Compound & Theory & Remark & Energy of reaction with all species adsorbed separately [eV] \\
\hline
scission of SiCl2I* into SiClI* and Cl* on Si-terminated MnP-type RhSi(011) (cell axes ordered b < a < c) & optB88-vdW//rev-vdW-DF2 & not checked against measurements & -0.61 \\